Calculated properties

Compound & Symmetry & Case & Method & Remark & Result \\
\hline
Ta2Mo3 & R-3m & - & HSE06 hybrid DFT & - & electronic density of states near the Fermi level (within about 0.2 eV) 0.363 states/eV per atom; arithmetic mean of the Voigt and Reuss shear moduli 109.4 GPa; Young's modulus E in the Hill approximation 287.2 GPa; elastic constant C11 397.4 GPa; elastic constant C12 178.3 GPa; elastic constant C13 204.3 GPa \\
HfZrSbP & R3m & - & r2SCAN meta-GGA & - & electronic density of states near the Fermi level (within about 0.2 eV) 0.118 states/eV per atom \\
rhombohedral ordered In0.2Al0.8P0.4Sb0.6 & R3m & in the InAl4P2As3 lattice & r2SCAN+D3(BJ)-ATM & - & electronic density of states near the Fermi level (within about 0.2 eV) 0.070 states/eV per atom \\
orthorhombic Ni3Ba2S5 & Cmmm & - & LDA+SOC & - & electronic density of states near the Fermi level (within about 0.2 eV) 1.036 states/eV per atom; largest local spin magnetic moment μ_spin 0.322 Bohr magnetons; maximum magnitude of the site-projected orbital moment 0.051 Bohr magnetons \\
TaTiC & Cm & on the lattice of TaVC & DFT-LDA & - & electronic density of states near the Fermi level (within about 0.2 eV) 0.719 states/eV per atom \\
rhombohedral ordered Cd0.8Zn0.2Se & R-3m & - & DFT-LDA & - & electronic density of states near the Fermi level (within about 0.2 eV) 0.350 states/eV per atom \\
hexagonal Ir5Sr & P6/mmm & - & HSE12 & - & electronic density of states near the Fermi level (within about 0.2 eV) 0.867 states/eV per atom \\
VPd3 & Pm-3m & +0.8% biaxial strain in the (111) plane & optB88-vdW & not the ground state & electronic density of states near the Fermi level (within about 0.2 eV) 1.246 states/eV per atom; Fermi velocity averaged over the Fermi surface 2.195 10⁵ m/s; electron spin polarization in an energy window around E_F 85.96 %; largest local spin magnetic moment μ_spin 1.396 Bohr magnetons; E(ε) − E(0) 1.933 meV per atom; average in-plane stress (σ_xx + σ_yy)/2 (tensile > 0) 2.736 GPa \\
tetragonal magnesium ditelluride & I4/mcm & - & r2SCAN meta-GGA & - & electronic density of states near the Fermi level (within about 0.2 eV) 0.113 states/eV per atom \\
Ag3BiSe4 & C2/m & - & LAK & - & electronic density of states near the Fermi level (within about 0.2 eV) 0.374 states/eV per atom \\
PtBiTe & Pmn21 & - & DFT (PBEsol) & - & electronic density of states near the Fermi level (within about 0.2 eV) 0.519 states/eV per atom \\
tetragonal AlInSc2C & P4/mmm & - & DFT (PBEsol) & - & electronic density of states near the Fermi level (within about 0.2 eV) 0.186 states/eV per atom; arithmetic mean of the Voigt and Reuss shear moduli 84.99 GPa; Young's modulus E in the Hill approximation 203.1 GPa; elastic constant C11 234.8 GPa; elastic constant C12 21.38 GPa; elastic constant C13 70.98 GPa \\
tetragonal Cu2Ta3 & I4/mmm & at 4 GPa & DFT (PBEsol) & - & electronic density of states near the Fermi level (within about 0.2 eV) 0.557 states/eV per atom \\
LaPt2Ge2 & I4/mmm & - & r2SCAN meta-GGA & - & electronic density of states near the Fermi level (within about 0.2 eV) 0.566 states/eV per atom \\
trigonal ordered Sn0.125Si0.875 & P3m1 & (0001) plane strained biaxially by +3.6%, remaining dimensions unchanged & DFT (PBEsol) & - & electronic density of states near the Fermi level (within about 0.2 eV) 0.087 states/eV per atom; E(ε) − E(0) 32.63 meV per atom; average in-plane stress (σ_xx + σ_yy)/2 (tensile > 0) 6.250 GPa \\
cubic RhAuMg2 & Fm-3m & in the Mg2AuAg lattice & r2SCAN+SOC & - & electronic density of states near the Fermi level (within about 0.2 eV) 0.504 states/eV per atom; Fermi velocity averaged over the Fermi surface 5.783 10⁵ m/s \\